Within r²SCAN, the (1 0 0) facet of orthorhombic GeZrO4 (space group Cmmm) (film thickness 6.5 Å) is found to have an ionization energy of 8.3 eV.
Within HSE, the (11-20) facet of trigonal LiCuClBr (space group P3m1) (film thickness 15.5 Å) is found to have an ionization energy of 6.2 eV.
Within PBE+D3(BJ), a 2D sheet of rhombohedral GeCrTe3 (space group R-3) (thickness 1 layer) is found to have an ionization energy of 4.8 eV.
Within HSE06@PBE, the (11-20) surface of PbCdSSe (space group R3m) (6.2 Å film) is found to have an ionization energy of 5.7 eV.
The (0 0 1) facet of rock-salt lead selenide (space group Fm-3m) (film thickness 9.2 Å) was studied in HSE06@PBE, where its ionization energy equals 4.6 eV.
The (11-20) facet of trigonal Ga2AlP2As (space group P3m1) (film thickness 5.9 Å) was studied in r2SCAN+D3(BJ)-ATM, where its ionization energy equals 5.6 eV.
Within HSE06@PBE, the (100) surface of KAuCl4 (space group I4/mcm) (10.6 Å film) is found to have an ionization energy of 8.0 eV.
The (0 1 0) facet of monoclinic ordered AlP0.75As0.25 (space group Cm) (film thickness 5.9 Å) was studied in PBE0@PBE (remark: doubtful: the step to a band edge, which was taken from another method's bands, may not hold here), where its ionization energy equals 6.4 eV.